Relaxed structures from a DFT study of a Ga vacancy near the interface of HfO2 on GaN(0001)

They can include metastable forms and reference structures, such as a clean host or a free molecule. Learned potentials proposed many of the starting structures, and made any amorphous part.

A periodic cell (Ga149H8Hf72N150O146, charge -2, net moment 1 μB), relaxed in HSE06:
525
Lattice="11.037 11.47 0 -11.92 11.47 0 0.3635 -0.1144 23.3649" pbc="T T T"
N -2.527 2.601 0.084
N 2.567 3.97 0.096
N -0.506 4.72 0.139
N -6.585 6.387 0.121
N 4.888 6.384 0.105
N 1.828 7.024 0.124
N -1.234 7.871 0.091
N -10.485 10.252 0.121
N 0.993 10.256 0.095
N -5.2 11.892 0.089
N 6.28 11.896 0.075
N -2.971 14.072 0.086
N -6.14 14.843 0.076
N 5.338 14.85 0.081
N 2.128 15.449 0.118
N -1.668 19.341 0.099
N 0.57 1.585 0.189
N -4.479 8.636 0.211
N 7.003 8.634 0.186
N -7.312 9.345 0.219
N 4.164 9.347 0.188
N 0.134 13.064 0.186
N -0.944 16.193 0.156
N 1.398 18.494 0.156
N -3.469 5.637 0.277
N -2.147 10.927 0.331
N 9.329 10.925 0.333
N -3.908 17.104 0.265
N -8.254 12.447 0.368
N 3.228 12.452 0.357
Ga 4.368 4.567 0.715
Ga 0.551 8.431 0.711
Ga -2.657 9.078 0.736
Ga 3.934 16.039 0.728
Ga 0.112 19.898 0.711
Ga -3.105 20.548 0.731
Ga -0.745 2.912 0.831
Ga 1.261 5.259 0.799
Ga -1.64 6.108 0.836
Ga -5.639 10.077 0.85
Ga 5.839 10.075 0.841
Ga -8.682 10.595 0.773
Ga 2.797 10.598 0.77
Ga -3.434 12.314 0.794
Ga 8.04 12.315 0.795
Ga -1.187 14.38 0.827
Ga -4.375 15.258 0.785
Ga 7.107 15.257 0.787
Ga 0.819 16.729 0.81
Ga -2.087 17.578 0.832
Ga 3.542 7.613 0.891
Ga -6.53 13.096 0.877
Ga 4.95 13.093 0.877
Ga -9.676 13.671 0.901
Ga 1.809 13.667 0.908
Ga -5.286 18.333 0.933
Ga 3.118 19.079 0.899
Ga -4.843 6.86 0.953
Ga -11.817 11.386 0.996
Ga -0.33 11.387 0.99
N 4.438 4.573 2.702
N 1.357 5.305 2.736
N 0.508 8.402 2.683
N -2.597 9.136 2.727
N 2.72 10.668 2.733
N 4.002 16.045 2.723
N 0.072 19.861 2.712
N -3.036 20.605 2.725
N -0.801 3.002 2.791
N -3.904 3.815 2.757
N -1.697 6.102 2.783
N 3.566 7.629 2.798
N -5.653 9.977 2.801
N 5.836 9.977 2.768
N -8.749 10.666 2.764
N -3.453 12.236 2.757
N 8.027 12.234 2.753
N -6.543 13.013 2.807
N 4.936 13.008 2.803
N -9.652 13.725 2.833
N 1.827 13.728 2.836
N -1.246 14.474 2.794
N -4.35 15.289 2.757
N 0.914 16.787 2.769
N -2.146 17.572 2.784
N -5.256 18.332 2.83
N 3.138 19.09 2.824
N -4.813 6.856 2.853
N -0.376 11.418 2.882
N -0.815 22.884 2.889
Ga -2.575 2.534 3.417
Ga 2.688 4.068 3.404
Ga -0.38 4.807 3.43
Ga -3.451 5.588 3.435
Ga 4.861 6.36 3.386
Ga 1.791 7.106 3.449
Ga -1.238 7.897 3.401
Ga -4.344 8.666 3.418
Ga 7.12 8.673 3.412
Ga -7.421 9.419 3.41
Ga -10.498 10.139 3.43
Ga 0.989 10.131 3.43
Ga -2.165 10.912 3.417
Ga 9.305 10.914 3.416
Ga -5.209 11.746 3.432
Ga 6.266 11.73 3.441
Ga 3.166 12.429 3.425
Ga -8.313 12.451 3.413
Ga -3.023 14.01 3.415
Ga -6.134 14.815 3.399
Ga 5.355 14.797 3.401
Ga 2.255 15.524 3.41
Ga -0.839 16.271 3.417
Ga -3.912 17.068 3.433
Ga 4.449 17.801 3.434
Ga 1.355 18.574 3.403
Ga -1.699 19.366 3.388
Ga 0.503 1.75 3.469
Ga 4.052 9.421 3.458
Ga 0.064 13.215 3.469
N 5.096 6.177 5.283
N 1.66 7.051 5.299
N 4.103 9.541 5.306
N 0.497 1.752 5.407
N 2.695 4.05 5.361
N -0.41 4.784 5.383
N -3.468 5.592 5.384
N -1.291 7.901 5.361
N -4.358 8.652 5.372
N 7.146 8.659 5.366
N -7.434 9.404 5.367
N 0.951 10.16 5.376
N -2.158 10.933 5.37
N 9.333 10.927 5.37
N -5.219 11.708 5.374
N 6.291 11.731 5.374
N -8.319 12.455 5.364
N 3.146 12.479 5.366
N 0.049 13.234 5.407
N -3.027 14.004 5.378
N 8.459 13.995 5.377
N -6.12 14.772 5.355
N 5.363 14.78 5.353
N 2.261 15.543 5.367
N -0.829 16.288 5.38
N -3.901 17.068 5.385
N 4.468 17.823 5.379
N 1.372 18.583 5.367
N -1.7 19.357 5.359
N 0.515 21.626 5.384
Ga 2.269 2.269 5.986
Ga -0.824 3.037 6.038
Ga 4.436 4.544 6.021
Ga 1.378 5.369 5.999
Ga -1.682 6.111 6
Ga -4.796 6.869 6.005
Ga 6.703 6.912 6.038
Ga 0.543 8.35 6
Ga -2.588 9.151 6.022
Ga 8.89 9.157 6.024
Ga -5.672 9.92 6.002
Ga 5.773 9.916 5.993
Ga 2.756 10.614 5.984
Ga -8.757 10.674 6
Ga -0.371 11.423 5.994
Ga 11.095 11.434 5.999
Ga -3.456 12.211 6.015
Ga 8.024 12.212 6.017
Ga -6.55 12.978 5.974
Ga 4.925 12.963 5.96
Ga 1.834 13.736 5.982
Ga -1.263 14.51 6.033
Ga -4.355 15.283 5.999
Ga 7.134 15.272 5.994
Ga 4.034 16.037 5.99
Ga 0.935 16.802 6.009
Ga -2.137 17.577 6.013
Ga 3.141 19.096 5.999
Ga 0.053 19.851 6.019
N 2.279 2.266 7.935
N 4.486 4.558 7.949
N -8.762 10.675 7.948
N 2.714 10.679 7.945
N -6.537 12.961 7.915
N 4.941 12.965 7.908
N 1.834 13.744 7.931
N 7.141 15.268 7.95
N 4.045 16.042 7.936
N -0.813 3.038 8.015
N 1.369 5.32 7.983
N -1.707 6.101 7.974
N -4.806 6.874 7.969
N 6.684 6.874 7.982
N 0.478 8.381 7.978
N -2.595 9.158 7.983
N 8.893 9.155 7.985
N -5.68 9.911 7.952
N 5.812 9.916 7.955
N 11.096 11.45 7.954
N -0.385 11.452 7.952
N -3.456 12.195 7.97
N 8.029 12.194 7.974
N -1.253 14.517 8.009
N -4.338 15.27 7.954
N 0.938 16.805 7.978
N -2.142 17.572 7.978
N 3.136 19.096 7.963
N 0.045 19.852 7.979
N 3.583 7.612 8.192
Ga -8.303 12.472 8.539
Ga 3.174 12.456 8.523
Ga -6.118 14.744 8.541
Ga 5.363 14.738 8.527
Ga 2.285 15.515 8.542
Ga 0.53 1.75 8.593
Ga 2.717 4.058 8.55
Ga -0.383 4.848 8.63
Ga -3.474 5.594 8.577
Ga 4.884 6.371 8.594
Ga 1.846 7.125 8.567
Ga -1.275 7.883 8.632
Ga -4.353 8.66 8.63
Ga 7.113 8.668 8.638
Ga -7.436 9.409 8.594
Ga 4.035 9.371 8.556
Ga 0.951 10.168 8.551
Ga -2.121 10.926 8.632
Ga 9.35 10.927 8.636
Ga -5.23 11.685 8.584
Ga 6.244 11.678 8.576
Ga 0.091 13.214 8.588
Ga -3.031 13.976 8.581
Ga 8.447 13.972 8.583
Ga -0.827 16.315 8.635
Ga -3.921 17.068 8.588
Ga 4.464 17.823 8.59
Ga 1.376 18.59 8.605
Ga -1.728 19.353 8.643
Ga 0.498 21.652 8.564
N 2.76 4.032 10.494
N -3.506 5.585 10.531
N 0.933 10.195 10.5
N -5.221 11.666 10.531
N 6.26 11.676 10.53
N -8.277 12.475 10.466
N 3.197 12.484 10.456
N -6.104 14.713 10.47
N 5.37 14.725 10.457
N 2.319 15.51 10.481
N -3.932 17.055 10.54
N 0.494 21.666 10.501
N 0.564 1.76 10.572
N 4.906 6.325 10.601
N 1.763 7.104 10.639
N -1.303 7.882 10.602
N -4.37 8.674 10.585
N 7.117 8.675 10.599
N -7.451 9.414 10.551
N 4.039 9.444 10.571
N -2.102 10.936 10.6
N 9.379 10.934 10.604
N 0.121 13.235 10.568
N -3.029 13.953 10.556
N 8.446 13.951 10.56
N -0.814 16.325 10.648
N 4.435 17.825 10.559
N 1.356 18.588 10.591
N -1.73 19.35 10.603
N -0.386 4.848 10.651
Ga 7.103 15.253 11.047
Ga 2.368 2.267 11.125
Ga -0.809 3.025 11.066
Ga 4.526 4.522 11.129
Ga 1.457 5.278 11.133
Ga -4.813 6.891 11.139
Ga 3.563 7.655 11.103
Ga 0.462 8.445 11.117
Ga -8.774 10.717 11.083
Ga 2.709 10.717 11.075
Ga 4.949 12.958 11.149
Ga 1.927 13.737 11.116
Ga -1.247 14.496 11.066
Ga -4.373 15.256 11.052
Ga 4.083 15.996 11.109
Ga 1.025 16.75 11.128
Ga 0.026 19.919 11.118
Ga 6.668 6.889 11.153
Ga -0.338 11.445 11.243
Ga -3.477 12.137 11.158
Ga 7.997 12.137 11.159
Ga -6.523 12.954 11.165
Ga 3.123 19.124 11.187
Ga -1.778 6.121 11.287
Ga -2.603 9.158 11.331
Ga 8.876 9.158 11.339
Ga -5.708 9.935 11.262
Ga 5.764 9.945 11.263
Ga 11.135 11.447 11.251
Ga -2.214 17.591 11.293
O -0.884 2.779 12.919
H -2.645 9.259 12.887
H 8.873 9.251 12.896
O -8.973 11.018 12.869
O 2.487 11.047 12.864
O -1.325 14.266 12.919
O 7.066 15.148 12.921
O -4.404 15.157 12.927
O 4.352 15.701 12.94
O 1.611 16.743 12.944
O 2.502 2.378 13.026
O 2.049 5.239 12.961
O -5.077 6.894 12.985
O 6.431 6.895 13.009
O 0.618 8.641 13.004
O -6.549 12.724 12.969
O 4.915 12.754 12.956
O 2.056 13.872 13.018
O -7.122 15.667 12.963
O 0.193 20.097 12.993
O 0.334 0.077 13.125
O -2.225 6.238 13.065
O 3.395 7.862 13.059
O -5.831 9.916 13.125
O 5.66 9.936 13.138
O -0.116 11.558 13.123
O -3.612 12.083 13.084
O 7.865 12.074 13.089
O -2.634 17.716 13.072
O 2.952 19.334 13.075
Hf 1.559 7.055 13.855
Hf -3.106 13.942 13.893
Hf 8.368 13.934 13.888
Hf 1.096 18.519 13.892
Hf 0.694 1.927 13.981
Hf 0.254 13.402 13.974
Hf -5.047 5.098 14.082
Hf -5.503 16.567 14.086
Hf -6.338 8.037 14.182
Hf 5.132 8.039 14.16
Hf -8.006 12.293 14.17
Hf 3.472 12.3 14.159
Hf 3.329 4.338 14.335
Hf -10.252 10.202 14.337
Hf 1.225 10.203 14.323
Hf 2.895 15.813 14.328
O 4.694 6.034 14.607
Hf -4.605 11.09 14.604
Hf 6.875 11.074 14.609
O 4.261 17.504 14.615
O -0.035 6 14.684
O -0.474 17.463 14.694
O -2.479 4.093 15.039
Hf -2.042 6.189 14.996
O -4.673 9.016 14.99
O 6.814 9 14.986
Hf -2.486 17.656 15.006
O -10.05 12.272 15.148
O -2.916 15.563 15.051
O 1.476 3.405 15.208
O -8.399 10.46 15.176
O 3.078 10.465 15.165
O 1.429 12.289 15.154
O 1.039 14.888 15.194
O -1.02 1.829 15.358
O 2.409 5.916 15.417
O -1.46 13.304 15.36
O 1.979 17.384 15.42
O 1.455 8.28 15.462
O 5.128 11.858 15.541
O -4.185 13.18 15.49
O 7.303 13.182 15.5
O -7.947 13.992 15.461
O 3.53 14.004 15.45
O 1.011 19.757 15.475
O -4.043 6.283 15.555
O -6.351 11.849 15.552
O -4.478 17.749 15.566
O -0.153 10.166 15.791
O -5.898 15.559 15.783
O 5.582 15.558 15.774
O -0.594 21.632 15.803
O -2.944 10.746 15.868
O 8.54 10.731 15.87
O -7.193 8.381 16.111
O 4.29 8.388 16.096
O -1.794 7.95 16.214
O -2.23 19.411 16.231
Hf 0.694 4.961 16.32
Hf 0.26 16.421 16.327
Hf -3.637 8.883 16.663
Hf 7.837 8.866 16.661
Hf -1.195 11.656 16.673
Hf 10.273 11.65 16.673
Hf -5.904 13.693 16.695
Hf 5.577 13.693 16.69
Hf 4.191 10.392 16.85
Hf -2.101 3.143 16.884
O -1.505 5.27 16.854
Hf -7.289 10.386 16.865
Hf -2.536 14.614 16.896
O -1.929 16.74 16.861
Hf 2.983 7.135 16.98
Hf -9.396 13.69 17.048
Hf 2.086 13.687 17.037
Hf 2.543 18.59 17.005
O 6.23 10.166 17.142
Hf -0.004 8.586 17.153
O -5.253 10.158 17.161
Hf -0.44 20.054 17.176
O 4.659 5.865 17.304
O 4.218 17.334 17.32
O 2.431 4.351 17.356
Hf -4.793 5.458 17.413
O 1.997 15.818 17.354
Hf -5.238 16.929 17.41
O 0.841 1.215 17.543
O 0.722 6.604 17.502
O 0.309 18.069 17.494
O -0.106 3.622 17.617
O 0.407 12.68 17.555
O -4.369 14.921 17.571
O 7.105 14.92 17.567
O -0.537 15.078 17.611
O -8.369 11.991 17.715
O 3.109 11.991 17.707
O 2.059 8.902 17.847
O -4.545 7.498 17.887
O 6.907 7.501 17.89
O 1.625 20.366 17.867
O -2.111 12.913 18.031
O 9.364 12.915 18.029
O -7.491 14.302 18.104
O 3.983 14.294 18.102
O -0.847 10.197 18.18
O -1.294 21.671 18.187
O -5.801 12.393 18.348
O 5.677 12.391 18.343
O -3.28 9.586 18.674
O 8.193 9.574 18.673
Hf 3.83 4.747 18.791
O -3.073 5.781 18.83
O 4.415 9.847 18.843
Hf 3.39 16.199 18.805
O -3.502 17.281 18.822
Hf -1.104 5.613 18.861
O -7.064 9.853 18.863
Hf -1.539 17.1 18.863
O 3.068 6.725 19.045
O -1.077 7.641 19.116
O 2.628 18.182 19.073
O -1.426 19.122 19.113
Hf 0.048 2.262 19.192
Hf -5.101 10.569 19.18
Hf 6.375 10.566 19.166
Hf -0.387 13.737 19.198
O -6.049 16.32 19.242
O 5.427 16.309 19.244
O 2.13 2.723 19.317
O 1.68 14.227 19.331
Hf -7.576 12.632 19.612
Hf 3.902 12.621 19.613
O -1.84 15.2 19.645
O -1.401 3.718 19.654
Hf -3.557 7.588 19.707
Hf -8.624 8.912 19.725
Hf 2.849 8.913 19.704
Hf -4.04 19.061 19.72
Hf -1.827 10.481 19.948
Hf 9.647 10.474 19.949
O -0.074 0.559 20.305
O -0.514 12.035 20.308
O -5.038 8.907 20.433
O 6.423 8.914 20.437
O -9.153 10.682 20.384
O 2.34 10.692 20.366
O -3.557 11.642 20.438
O 7.922 11.632 20.43
O 1.372 5.107 20.749
O -6.199 11.541 20.743
O 5.28 11.534 20.733
O -6.363 13.98 20.692
O 5.114 13.973 20.694
O 1.344 7.879 20.83
O 0.927 16.589 20.797
O 3.91 4.707 20.945
O 0.924 19.357 20.871
O -2.44 8.747 20.996
O 3.47 16.169 20.957
O -2.875 20.195 20.974
O -1.408 5.896 21.069
O -7.468 7.915 21.133
O 3.994 7.91 21.112
O -1.85 17.373 21.067
O -4.583 6.458 21.179
O -0.316 9.863 21.233
Hf -5.765 15.887 21.156
Hf 5.725 15.875 21.156
O -5.038 17.928 21.176
O 0.203 2.841 21.291
Hf -0.643 7.83 21.302
O -8.962 12.943 21.318
O 2.514 12.947 21.311
O -0.251 14.32 21.295
O -3.985 14.89 21.276
O 7.495 14.879 21.279
Hf -1.071 19.3 21.299
O -0.77 21.337 21.257
Hf 2.146 3.339 21.431
Hf 2.632 6.438 21.437
Hf 1.694 14.807 21.449
Hf -4.821 12.818 21.506
Hf 6.661 12.809 21.5
Hf 2.211 17.903 21.456
Hf -10.482 11.412 21.623
Hf 1.008 11.402 21.618
Hf -1.471 3.922 21.689
Hf -1.924 15.399 21.681
Hf -5.688 8.019 22.07
Hf 5.761 8.029 22.079
H -3.645 17.226 22.641
H -3.206 5.758 22.652
H -1.683 10.811 22.687
H 9.8 10.809 22.69
H -7.943 12.435 22.716
H 3.54 12.447 22.707
